DFT results

When a free-standing β-Ga2O3 (001) slab (C2/m phase) with 6 cation layers (indexing cell 12.2 × 3.0 × 5.8 Å, surface cell 2×1, HF coverage per face: 2 per 37 Å²) is calculated with LDA on r²SCAN+rVV10 geometries (remark: not checked against measurements), the surface energy (mean of both faces, relative to the crystal and free HF at 0 K) is -0.6 J/m2, the energy relative to the bulk β (C2/m) phase and free HF at 0 K is -112.5 meV per cation and the energy change from the bare film (per HF taken up, negative if favorable) is -2.648 eV.
When SiCl4 on a Ge(100)-(2×1) slab whose dimers each hold one SH and one H, with all SH on the same side of the row (associative (non-dissociative) adsorption at 0.78 nm⁻²) is calculated with ωB97M-V//r²SCAN+rVV10 (remark: not checked against measurements), the adsorption energy (negative if bound) is -0.37 eV.
When bis(ethylcyclopentadienyl)ruthenium adsorbed on a full inhibitor layer of acetic acid (bound by AcOH + OH* → C2H3O2* + H2O; 0.7 per nm²) on methylated amorphous SiO2 (a model of SiOCH), with 2.8 Si-CH3 and 1.4 OH per nm² (1.45 nm² cell) is calculated with r²SCAN+rVV10 (remark: not checked against measurements; one patch of a glass that a learned potential made; the slab may have a lower form), the molecular adsorption energy (negative if bound) is -0.69 eV.
When the reaction MoCl5 → MoCl4* + Cl* at a full inhibitor layer of 1,3-diisopropylimidazol-2-ylidene (bound by IiPr → IiPr*; 0.9 per nm²) on amorphous Al2O3 with 7.2 OH per nm² (1.11 nm² cell) is calculated with HSE06-D3(BJ)//r²SCAN+rVV10 (remark: not checked against measurements; a product has no bond to the surface, and might desorb; a surface atom is drawn up, over an unknown barrier; one patch of a glass that a learned potential made; the slab has a lower form), the reaction energy (from the separated reactants to the adsorbed products) is -2.70 eV.
We ran r²SCAN+rVV10 on the reaction MoO2Cl2 → MoO2Cl* + Cl* at a full inhibitor layer of ethanol (bound by EtOH → C2H5O* + ½ H2; 4.7 per nm²), less one molecule per cell, on clean Cu(111) (surface cell area 1.48 nm²) (remark: not checked against measurements; the inhibitors move aside, over an unknown barrier) and found that its transition-state energy (relative to the separated reactants) is -1.66 eV, its activation barrier (from the adsorbed state) is 0.22 eV, its shift of the transition-state energy by the inhibitor (inhibited less uninhibited surface, each at its best site) is -0.29 eV and its reaction energy (from the separated reactants to the adsorbed products) is -1.96 eV.
When NH3/Ir(211) is calculated with r²SCAN+rVV10//rev-vdW-DF2 (remark: the same calculation in rev-vdW-DF2 missed its lab check on binding energies), the harmonic free energy of adsorption at 10 Pa (200 °C) is -0.48 eV, the harmonic free energy of adsorption at 10 Pa (300 °C) is -0.26 eV and the harmonic free energy of adsorption at 10 Pa (400 °C) is -0.04 eV.
When CH3NHCH* → CH3NHC* + H* on Ru(0001) is calculated with harmonic transition-state theory on optB88-vdW//rev-vdW-DF2 (remark: the same calculation in rev-vdW-DF2 missed its lab check on barriers), the log10 of the forward rate constant in s⁻¹ (200 °C) is 12.3, the log10 of the forward rate constant in s⁻¹ (300 °C) is 12.5, the log10 of the forward rate constant in s⁻¹ (400 °C) is 12.6 and the log10 of the backward rate constant in s⁻¹ (300 °C, per site at unit coverages) is 6.6.
When a Zn atom (bonded to 4 O at 1.92 to 2.02 Å) in InGaZnO4 (amorphous, quench rate = 3 K/ps) (no defects, quench #1) is calculated with r2SCAN (remark: such values missed their lab check; a learned potential made the glass), the quadrupole coupling C_Q of ⁶⁷Zn is 13.5 MHz and the field-gradient asymmetry η is 0.64.